Simulation summary

amorphous HfO2 with 6.7 OH/nm², reaction [C5HF6O2]* + HfCl4 → Cl* + [C5HF6O2]HfCl3* at a full inhibitor layer of hexafluoroacetylacetone (enol) (bound by Hhfac + OH* → C5HO2F6* + H2O; 2.5 per nm²), less one molecule per cell,, 1.19 nm² cell / ωB97M-V//r2SCAN+rVV10 (remark: not checked against measurements; a lower path may exist; one patch of a glass that a learned potential made; the reference layer relaxed to a lower form; the top may be a constrained point on the way into the layer; the top of the way in, as none of the reaction's own was located) / apparent barrier (transition state vs. separated reactants) -0.76 eV
TiN(111), with a full layer of O in the places of the next N, and H on one O in three, carrying the product of Ru(chd)(CO)3 → Ru(chd)(CO)2* + CO, reaction Ru(chd)(CO)2* + H2 → RuH(chd)(CO)2* + H* (with that H on an atom that held the fragment), 0.93 nm² cell / RPBE//r2SCAN+rVV10 (remark: not checked against measurements; other bonds change too) / adsorbed-product state energy with respect to the isolated reactants 0.19 eV
amorphous SiO2 dried to 1.4 free OH per nm², with strained Si atoms exposed, reaction Hf(MeCp)2Me(OMe) → Hf(MeCp)2(OMe)* + Me* (opening one of the surface's Si-O bonds; Hf(MeCp)2Me(OMe) = methoxo(methyl)bis(methylcyclopentadienyl)hafnium), 1.45 nm² cell / ωB97M-V//r2SCAN+rVV10 (remark: r2SCAN+rVV10 missed its lab check on barriers; a higher saddle may lie on the way; one patch of a glass that a learned potential made; the slab has a lower form) / E_a from the adsorbed state 0.93 eV / apparent barrier (transition state vs. separated reactants) -1.47 eV
bare (110) face of tungsten, reaction [C6H5N]H* + Hf(NMe2)4 → [C6H5N]Hf(NMe2)3* + HNMe2 (Hf(NMe2)4 = tetrakis(dimethylamido)hafnium) at a full inhibitor layer of aniline (bound by aniline → C6H6N* + ½ H2; 2.7 per nm²), less one molecule per cell,, 1.48 nm² cell / optB88-vdW//r2SCAN+rVV10 (remark: not checked against measurements) / adsorbed-product state energy with respect to the isolated reactants -1.16 eV / overall reaction energy, separated reactants to separated products -1.15 eV